compound  symmetry  method  average Bader volume of Ca [Å^3]  average Bader volume of Pt [Å^3]  average Bader volume of Al [Å^3]  average Bader volume of Ge [Å^3]
AlCa$_{2}$Ge$_{4}$Pt$_{3}$  P$\bar{4}$m2, #115  r2SCAN  13.6  25.3  8.9  19.0